solid Ti(C8H14NO2)2(OtBu)2 (C8H14NO2 has SMILES CC1(C)COC(C(C)(C)[O-])=N1), molecular crystal, space group P21/c, 4 formula units per primitive cell, hypothetical packing copied from the Zr analogue, an ordered model of a disordered crystal / PBE0-D4//rev-vdW-DF2 (remark: the same calculation in rev-vdW-DF2 missed its lab check on differences between like compounds) / E_sub (no ZPE or thermal corrections) 111.4 kJ mol⁻¹ / ΔH_sub(298 K) estimated as ΔE_static − 2RT 106.5 kJ mol⁻¹ / D4 vdW part of the vibrationless sublimation energy 130.9 kJ mol⁻¹
Ir(111) slab with a p(2×2) array of O adatoms in threefold fcc positions (¼ monolayer), C atom (bonded to 3 H and C; one of 2 alike) of intact adsorbed iPrOH, adsorbate coverage of 0.98 per nm² / PBEsol ΔSCF on r²SCAN+rVV10 geometries (remark: not checked against measurements; the hole is probably overscreened in this small cell) / core-level C 1s binding-energy shift (relative to C bonded to 3 H and C in gaseous iPrOH, a mean over 2 such atoms, after adding the adsorbate-free surface's work function) -0.17 eV
product complex of the gas-phase protolysis Mo((CH3)3CN)2(N(CH3)2)2 + N2H4 → Mo((CH3)3CN)2(N(CH3)2)(NH2NH) + HN(CH3)2, singlet spin state / ωB97X-D3(BJ) / molar entropy at 298 K and 1 bar referenced to the isolated reactants -206.6 J/(mol K) / Hirshfeld fragment charge (first reactant) 0.08 e
amorphous SiO2 with 1.4 free OH per nm², etch step (*O)Si(OH)3 + H2O(g) + H2O(g) → *OH + H2O(g) + Si(OH)4(g) (H2O breaking the last Si-O back bond, with a second H2O as the proton's relay; once the site has reacted with 2 H2O), at the Si that starts bonded to O at 1.62, O at 1.62, O at 1.63 and O at 1.64 Å, whose 1.64 Å bond breaks, 1.45 nm² cell / r²SCAN+rVV10 (remark: one patch of a glass that a learned potential made; one site of one small amorphous model; the surface is metastable, as it has a lower form) / d(O–H) of the new bond in the product 0.96 Å
NbAl₃ (space group I4/mmm, no. 139), point defect Y_Al, lowest-energy inequivalent site / r2SCAN (remark: not checked against measurements) / dissolution energy of Y with elemental bulk Y and Al as reference states 1.92 eV
one Ne atom on free-standing monolayer 1H-WSe2 with one Se vacancy in the upper face, in its well within the opening / r²SCAN+rVV10 (remark: new bonds form within the sheet) / height above the mid-plane of the sheet 2.61 Å / distance to the defect center projected onto the sheet plane 0.26 Å / net Bader charge of neon -0.02 e / distance from the guest Ne to the nearest W atom in the sheet 3.95 Å / distance from the guest Ne to the nearest Se atom in the sheet 3.55 Å / pore widening as mean in-plane displacement of the nearest W atoms away from the guest 0.27 Å
amorphous In-Ga-Zn-O (In:Ga:Zn = 10:1:1), O atom (of those within 4 Å) whose 1s level changes most at an O vacancy (charge 0) / r²SCAN with half a core hole (remark: such values missed their lab check; a learned potential made the glass; some sites may ionize in a larger cell; some sites aren't minima in HSE06; some sites include a lasting rearrangement of the glass) / spectral center of mass of the oxygen K-edge XAS within 528–548 eV, after 1 eV broadening and alignment to the measured ZnO peak, mean over the 6 oxygen sites 3-fold coordinated by indium 538.19 eV / spectral center of mass of the oxygen K-edge XAS within 528–548 eV, after 1 eV broadening and alignment to the measured ZnO peak, mean over the 8 oxygen sites 4-fold coordinated by indium 538.09 eV / mean shift of the O K-edge absorption onset relative to the same atom in the defect-free structure (26 sites) -0.49 eV / lowest value over 26 sites of the oxygen K-edge X-ray absorption onset shift, referenced to the same atom without the defect -1.14 eV / defect-induced shift of the O K-edge XAS onset for the same atom (highest of 26 sites) 0.32 eV / O K-edge NEXAFS onset shift scatter (1σ, N = 26 sites) 0.30 eV
gaseous Cu(acac)(thf), name: (acetylacetonato)(tetrahydrofuran)copper / ωB97M-V//ωB97X-D3(BJ) / E(cation, optimized) − E(cation, neutral geometry) -0.53 eV